DFT results

r2SCAN+SOC gives orthorhombic GaAl₃Ti₂Lu [Fmm2] a density of states within about 0.4 eV of the Fermi level of 0.799 states/eV per atom and an energy of mixing from LuTi2Ga4 and LuTi2Al4 in the I4/mmm structure of -3.351 meV/atom. DFT-LDA gives trigonal V₃Ta₂TiN₆ [P3m1] a density of states within about 0.4 eV of the Fermi level of 0.362 states/eV per atom.